Calculated properties

formula & system & theory & remark & thermodynamically stable charge state for all Fermi levels in the Al$_{0.25}$Ga$_{0.75}$N gap [e] \\
\hline
Ga on Al's site near the interface of Al2O3 on Al0.25Ga0.75N(0001) & 2.8 Å into the amorphous Al2O3 from interface 1, the Ga face, (0001), of Al0.25Ga0.75N against Al2O3, at a site bonded to 6 O & TASK & one site in one model; shallow levels aren't counted & 0.00 \\